| formula | space group | theory | 300 K ab-plane hole mobility μ_h [cm²/(V s)] | μ_h (∥ c, 300 K) [cm²/(V s)] | mean μ_p within the strained plane at T = 300 K [cm²/(V s)] | hole mobility μ_h normal to the plane of strain at 300 K [cm²/(V s)] |
|---|---|---|---|---|---|---|
| ordered Mg0.5Zn0.5Se | P3m1 | PBEsol on HSE06 bands with spin–orbit coupling | 42.67 | 18.88 | 42.67 | 18.88 |